## HfRb$_4$Te$_4$ in I-42m
N12 results
remark: doubtful
harmonic average of the effective mass of holes over crystal directions: 3.395 m₀

## In$_3$Cd$_2$ZnP$_3$Se$_3$ in Cm
HSE06 results
harmonic average of the effective mass of holes over crystal directions: 0.212 m₀
excess enthalpy over a mechanical mixture of R3m CdInPSe and R3m ZnInPSe: -1.23 meV/atom

## KBiSTe in R3m
SG4 results
remark: doubtful
harmonic average of the effective mass of holes over crystal directions: 0.358 m₀

## KFr$_3$Br$_4$ in Cmmm
LAK results
remark: doubtful
harmonic average of the effective mass of holes over crystal directions: 1.351 m₀

## ordered BaAl$_{1.5}$Ga$_{0.5}$O$_4$ in P3
SOGGA11 results
remark: doubtful
harmonic average of the effective mass of holes over crystal directions: 2.617 m₀

## RbZnI3 in C2/m
LDA results
remark: doubtful
harmonic average of the effective mass of holes over crystal directions: 1.097 m₀

## Cu$_2$MgSiS$_2$TeSe in Cm
LDA results
remark: doubtful
harmonic average of the effective mass of holes over crystal directions: 0.857 m₀

## PbAt$_2$ in R-3m
LAK results
harmonic average of the effective mass of holes over crystal directions: 0.554 m₀

## Au$_2$SiO$_3$ in Cc
LDA results
remark: doubtful: it relaxed to a cell whose proportions differ from the given one's by over 8%
harmonic average of the effective mass of holes over crystal directions: 1.090 m₀

## ordered Cd$_{0.25}$Mg$_{0.25}$Hg$_{0.5}$S$_{0.75}$Se$_{0.25}$ in Pm
optB88-vdW results
harmonic average of the effective mass of holes over crystal directions: 0.192 m₀

## Tl$_2$CSe$_3$ in C2/c
mBEEF results
remark: doubtful
harmonic average of the effective mass of holes over crystal directions: 1.104 m₀

## Sb$_6$Se$_6$Te$_2$S in Cm
r2SCAN+D3(BJ) results
harmonic average of the effective mass of holes over crystal directions: 0.354 m₀
excess enthalpy over a mechanical mixture of R3m Sb$_2$Se$_2$Te and R3m Sb$_2$Se$_2$S: 1.231 meV/atom